Calculations on Na<sub>2</sub>CdS<sub>2</sub> (Ibam) with r2SCAN yield a density ρ of 3.12 g/cm³, a decomposition energy ΔE<sub>d</sub> (compound minus competing phases) of 43 meV atom⁻¹ and a cohesion energy of 2.90 eV per atom.

With r2SCAN, we obtain for InAlS<sub>3</sub> (Cc) a cell volume per atom of 24 Å^3/atom.